Computed values

Crystal & Space group & System & Functional & Remark & Result \\
\hline
HfZrO$_4$ & Pc & N at an interstitial site ($\mathrm{N_{i}}$), M$_{tot}$ = 0 μ_B at q = +3, M$_{tot}$ = 1 μ_B at q = +2, metastable state at q = +3 & HSE06 hybrid DFT & - & (3+/2+) level relative to the valence band maximum 1.14 eV; (3+/2+) level's depth below the conduction band minimum 4.47 eV \\
wurtzite AlN & P63mc & Os on Al's site, net spin 2 μB at charge +3 and 1 μB at charge +2 & HSE06 hybrid DFT & - & (3+/2+) level relative to the valence band maximum 0.51 eV; (3+/2+) level's depth below the conduction band minimum 5.09 eV \\
rhombohedral perovskite LaAlO$_3$ & - & Er on the Al site ($\mathrm{Er_{Al}}$) & DD-RSH-CAM & r2SCAN misplaces the host's 4f levels; the host's gap may be too wide & (+/0) level relative to the valence band maximum 1.10 eV; (+/0) level's depth below the conduction band minimum 5.32 eV \\
monoclinic InGaZnO$_4$ & P2/m & complex formed by N on the O site and the Zn vacancy ($\mathrm{N_{O}}$–$\mathrm{V_{Zn}}$), cation-ordered structure, O site coordinated by 2 Ga + 2 Zn, average distance 1.99 Å, total magnetic moment 1 μB for q = +2 and 2 μB for q = +1, metastable configuration for q = +2 & HISS & the same atoms are lower as another defect; this method missed its lab check & (2+/+) level relative to the valence band maximum 1.76 eV; (2+/+) level's depth below the conduction band minimum 2.28 eV \\
2H-MoSe$_2$ & P6$_3$/mmc & Ca on the Mo site ($\mathrm{Ca_{Mo}}$) & r²SCAN+rVV10 with HSE06 band edges & - & (0/−) level relative to the valence band maximum 0.40 eV; (0/−) level's depth below the conduction band minimum 0.99 eV; (−/2−) level relative to the valence band maximum 0.89 eV; (−/2−) level's depth below the conduction band minimum 0.50 eV \\
α-Al$_2$O$_3$ & R-3c & Ta on the Al site ($\mathrm{Ta_{Al}}$), spin magnetic moments of 2 and 3 μB in charge states 0 and -1, respectively & HSE06 hybrid DFT & - & (0/−) level relative to the valence band maximum 6.75 eV; (0/−) level's depth below the conduction band minimum 1.37 eV \\
cristobalite-like GeSe$_2$ & I-42d & Ti at an interstitial site ($\mathrm{Ti_{i}}$) & G₀W₀@r²SCAN + r²SCAN+rVV10 relaxation energies & a lower state may be missing; less sure for a partly filled d or f shell; a charge may not be stable; not converged with the cell's size; not checked against measurements & (2−/3−) level relative to the valence band maximum 2.52 eV \\
diamond cubic Si & Fd-3m & complex formed by substitutional Bi and substitutional Pt ($\mathrm{Bi_{Si}}$–$\mathrm{Pt_{Si}}$), ground-state structure at each charge state q & HSE06 hybrid DFT & the spin is unsure & (+/0) level relative to the valence band maximum 0.53 eV; linear pressure coefficient of ε(+1/0) − E$_{VBM}$ 0 meV/GPa; linear pressure coefficient of E$_{CBM}$ − ε(+1/0) -18 meV/GPa \\
ZrSiO4 & I41/amd & interstitial Au & G₀W₀@r²SCAN + r²SCAN relaxation energies & a lower state may be missing; spin-orbit coupling matters here, and is left out; less sure for a partly filled d or f shell; a charge may not be stable; the carriers may be the host's own; an unsure finite-size correction; the host's gap may be too narrow; not converged with the cell's size; not checked against measurements & (4+/3+) level relative to the valence band maximum -0.26 eV \\
tetragonal Zn$_2$SnO$_4$ & P4$_1$22 & Ni on the Zn site ($\mathrm{Ni_{Zn}}$), at the 4a Wyckoff position with 6 O nearest neighbours, average distance 2.13 Å & G₀W₀@r²SCAN + r²SCAN relaxation energies & less sure for a partly filled d or f shell; the host's gap may be too narrow; not converged with the cell's size; not checked against measurements & (2+/+) level relative to the valence band maximum 1.17 eV \\
4H-SiC & P63mc & P on C's site next to a vacancy of C, on the hexagonal site of C and the hexagonal site of C, net spin 1 μB at charge 0 and 0 μB at charge -1 & HISS & one charge is never the lowest (negative U); this method missed its lab check & (0/−) level relative to the valence band maximum 2.50 eV; (0/−) level's depth below the conduction band minimum 1.19 eV \\
cubic Y2O3 & Ia-3 & Ca on Y's site next to Ca on Y's site, in its lowest form at each charge & HSE06 hybrid DFT & the pair may not be bound; not checked against measurements & (0/2−) level relative to the valence band maximum 1.12 eV; linear pressure coefficient of ε(0/-2) − E$_{VBM}$ -2 meV/GPa; linear pressure coefficient of E$_{CBM}$ − ε(0/-2) 31 meV/GPa \\
rutile GeO$_2$ & - & complex formed by Si on the Ge site and the O vacancy ($\mathrm{Si_{Ge}}$–$\mathrm{V_{O}}$), ground-state structure at each charge state q & HSE06 hybrid DFT & not checked against measurements & (2+/0) level relative to the valence band maximum 2.71 eV; linear pressure coefficient of ε(+2/0) − E$_{VBM}$ -2 meV/GPa; linear pressure coefficient of E$_{CBM}$ − ε(+2/0) 54 meV/GPa \\
zinc-blende AlAs & F-43m & Al on As's site, net spin 3 μB at charge +1 and 2 μB at charge 0 & r2SCAN meta-GGA & this method missed its lab check & (+/0) level relative to the valence band maximum 0.53 eV; (+/0) level's depth below the conduction band minimum 1.28 eV \\
rhombohedral Bi$_2$Se$_3$ & - & Sb on the Se site ($\mathrm{Sb_{Se}}$), Wyckoff 6c, CN = 3 (Bi), d$_{avg}$ = 2.85 Å & r²SCAN+rVV10 with HSE06 band edges & spin-orbit coupling matters here, and is left out; a charge may not be stable; an unsure finite-size correction; this method missed its lab check & (5+/−) level relative to the valence band maximum 0.22 eV; (5+/−) level's depth below the conduction band minimum 0.59 eV \\
zincblende ZnS & F-43m & N at an interstitial site ($\mathrm{N_{i}}$) & r²SCAN with HSE06 band edges & a lower state may be missing; the host's gap may be too narrow & (+/0) level relative to the valence band maximum 1.20 eV; (+/0) level's depth below the conduction band minimum 2.17 eV; (0/−) level relative to the valence band maximum 2.38 eV; (0/−) level's depth below the conduction band minimum 1.00 eV \\